With GGA-PBEsol, we obtain for InGaNSb (space group P3m1) (+1% equibiaxial strain in (0001)) (remark: doubtful) an average band velocity magnitude at EF of 3.951 10⁵ m/s.